Simulation summary

At the r2SCAN meta-GGA level, the Σ11 (441)/(-2-25) ATGB (tilt axis [1-10]) in fcc-Ag (remark: this method missed its lab check; a lower structure may exist; may depend on the cell's size) shows a grain boundary energy of 0.424 J/m² and an excess volume per area of 0.21 Å.

According to r2SCAN+rVV10, polar orthorhombic (Pca2_1) ZrO2, Al on 6.25% of cation sites, compensating O vacancies on 1.56% of O sites, uncompensated O vacancies on 1.56% of O sites (stress-free, one quasi-random Zr30Al2O62 cell, single domain, axis 1 the long one and 3 along the polarization as counted from fluorite) (remark: not checked against measurements) has a piezoelectric constant e33 of -1.72 C/m², a piezoelectric constant e31 of -1.79 C/m², a piezoelectric constant e32 of -1.83 C/m², a piezoelectric constant e15 of -0.41 C/m² and a piezoelectric constant e24 of 0.84 C/m².

According to ωB97M-V/SMD//B3LYP-D4, the H2O2-induced oxidation in water of the Ge–Te linkage in a GeH2(OH)–TeGeH3 cluster representing GeTe (3 further explicit waters, etchant at 1 mol/L, multistep oxidation) (remark: this method missed its lab check) has an electronic energy of the fourth transition state relative to the separated reactants (2 H transfers) of -164.9 kJ/mol, an electronic energy of the fourth intermediate relative to the separated reactants (with the bond whole after the oxidant has split) of -194.3 kJ/mol, an electronic energy of the fifth transition state relative to the separated reactants (Ge-O forms, Ge-Te breaks and Te-O breaks) of -175.0 kJ/mol and an electronic energy of the product complex relative to the separated reactants of -276.5 kJ/mol.

According to HSE06 on r2SCAN+rVV10 geometries, monoclinic (P21/c) HfO2 with Yb on 18.8% of the cation sites and compensating vacancies on 4.69% of the O sites (stress-free, one quasi-random Hf26Yb6O61 cell) (remark: not checked against measurements; 4f levels left out) has a calculated band gap (counting any defect levels) of 5.3 eV.

At the transition-state theory on PBEsol with r2SCAN+rVV10's prefactor level, an individual Ir ad-atom on Ir(111) whose topmost layer has one in four atoms replaced by Ag (remark: not checked against measurements; the added element's arrangement is assumed) shows a rate per path of hopping in the easiest direction (25 °C) of 8.9e-18 s⁻¹, a rate per path of hopping in the easiest direction (100 °C) of 7.7e-12 s⁻¹, a rate per path of hopping in the easiest direction (250 °C) of 4.5e-05 s⁻¹ and a rate per path of hopping in the easiest direction (400 °C) of 0.25 s⁻¹.

At the HSE06 + Boltzmann transport with a constant relaxation time level, cubic Ca4Rh3H12 in No. 229 (r2SCAN structure) (remark: the same calculation in r2SCAN missed its lab check on Hall coefficients for a constant mean free path; the mean Hall coefficient's sign depends on the scattering that is assumed) shows an ordinary weak-field Hall coefficient at 295 K (negative if electron-like) of -0.403 ×10⁻¹⁰ m³/C.

At the ωB97M-V//PBE0-D3(BJ) level, the gas-phase reaction AsPh3 → AsPh2 + Ph (remark: not checked against measurements) shows a bond dissociation enthalpy at 298 K of 308.7 kJ/mol, a Gibbs energy of reaction at 298 K and 1 bar of 249 kJ/mol, a Gibbs energy of reaction at 500 K and 1 bar of 205 kJ/mol and a Gibbs energy of reaction at 700 K and 1 bar of 162 kJ/mol.

According to LAK on r2SCAN geometries, an In atom (with a share of the trapped electrons; neighbours O at 2.18, 2.19, 2.25, 2.26 and 2.63 Å; nearest metal In at 2.81 Å; 2.8 Å from the defect) at interstitial H (charge -1; as a hydroxyl; nearest metals In at 2.5 Å, Zn at 2.7 Å, In at 2.7 Å, In at 2.8 Å and In at 3.1 Å) in amorphous In-Ga-Zn oxide (In:Ga:Zn = 3:1:1) (remark: such values missed their lab check, which had only other elements; a learned potential made the glass; it may ionize in a larger cell; metals trap two of the electrons, and in HSE06 such forms are almost never as stable as charge +1; includes a lasting rearrangement of the glass; the sign means little, as η is near 1) has a quadrupole coupling C_Q of ¹¹⁵In of 133 MHz and a field-gradient asymmetry η of 0.97.

According to HSE06 on r2SCAN geometries, a Zn atom (bonded to 4 O at 1.91 to 2.03 Å) in amorphous ternary oxide containing indium and zinc in a mole ratio of 5 to 1 (defect-free, quenched sample 1) (remark: such values missed their lab check; a learned potential made the glass) has a quadrupole coupling C_Q of ⁶⁷Zn of 19.9 MHz.

According to r2SCAN ΔSCF on r2SCAN+rVV10 geometries, an F atom (in F4P; bonded to P; F-P 1.59 Å; one of 2 alike) of reacted PF5 (split into F4HOP (with OH from the slab, with no bond to the surface) and F (on Al)) on hydroxyl-covered (0001) face of alpha-Al2O3 bearing 15.3 bridged OH groups per square nanometre (coverage 0.73 per nm²) (remark: not checked against measurements; other products may be lower) has a core-level F 1s binding-energy shift (relative to F bonded to P in gaseous PF5, the mean over its unlike such atoms) of -3.33 eV, an initial-state part of the F 1s shift (relative to F bonded to P in gaseous PF5, the mean over its unlike such atoms) of -2.40 eV and a final-state (screening) part of the F 1s shift (relative to F bonded to P in gaseous PF5, the mean over its unlike such atoms) of -0.93 eV.

At the ωB97M-V//ωB97X-D3(BJ) level, the bimolecular gas-phase insertion step SiF2 + SiH2Cl2 → SiH2ClSiClF2 shows a Eckart tunneling factor at the highest transition state (100 °C) of 1, a Eckart tunneling factor at the highest transition state (200 °C) of 1, a Eckart tunneling factor at the highest transition state (300 °C) of 1 and a Eckart tunneling factor at the highest transition state (400 °C) of 1.

At the PBE0-D3(BJ)//ωB97X-D3(BJ) level, the gas-phase dissociative ionization e⁻ + TaCl4I → TaCl3I⁺ + Cl + 2 e⁻ (remark: not checked against measurements) shows a thermochemical threshold energy at 0 K of 10.57 eV.

According to transition-state theory on optB88-vdW//r2SCAN+rVV10 (no better than guessing on published processes), the initial uptake of tricarbonyl(trimethylenemethane)ruthenium after the inhibitor trimethoxy(propyl)silane (100 Pa; a full layer wherever it stays) on bare Ru(0001) vs. a-HfO2 (6.7 OH/nm²) (precursor at 10 Pa) (remark: r2SCAN+rVV10 missed its lab check on sticking probabilities; first steps on ideal surfaces, not a film's selectivity; one patch of a glass that a learned potential made; this approach missed its lab check on selectivity; uptake on Ru(0001) may be too high) has a log10 of the uptake rate on Ru(0001) over that on HfO2 (150 °C) of 10.2.

According to r2SCAN+rVV10, Zr-doped Pca21 HfO2, 25% of cation sites, with (100)-layered dopants occupying adjacent cation planes in sequence (stress-free, Hf24Zr8O64 cell, single domain, axis 1 the long one and 3 along the polarization as counted from fluorite) has a clamped-ion piezoelectric constant e33 of 0.63 C/m², an internal-strain part of the piezoelectric constant e33 of -2.10 C/m² and a clamped-ion elastic constant C33 of 446 GPa.

At the r2SCAN+rVV10 level, one HF molecule in amorphous SiO2 of low density (at one cell's bottleneck, centred 2.9 Å from the nearest atom of the undisturbed glass, closest contact H to O 2.25 Å, at the transition state) (remark: the glass is a bond-switching model; a lower path may be missing) shows a harmonic wavenumber of the guest with the glass held still (highest mode) of 3980 cm-1, a harmonic wavenumber of the guest with the glass held still (2nd highest mode) of 430 cm-1, a harmonic wavenumber of the guest with the glass held still (3rd highest mode) of 100 cm-1, a harmonic wavenumber of the guest with the glass held still (4th highest mode) of 70 cm-1 and a harmonic wavenumber of the guest with the glass held still (5th highest mode) of 50 cm-1.

According to transition-state theory with Eckart tunneling on ωB97M-V//ωB97X-D3(BJ), the gas-phase reaction Ga(CH3)3 + CH3OH → Ga(CH3O)(CH3)2 + CH4 (remark: this method missed its lab check on rates) has a log10 of the rate constant in cm³ molecule⁻¹ s⁻¹ (100 °C, high-pressure limit) of -18.7, a log10 of the rate constant in cm³ molecule⁻¹ s⁻¹ (200 °C, high-pressure limit) of -17.8, a log10 of the rate constant in cm³ molecule⁻¹ s⁻¹ (300 °C, high-pressure limit) of -17.1 and a log10 of the rate constant in cm³ molecule⁻¹ s⁻¹ (400 °C, high-pressure limit) of -16.5.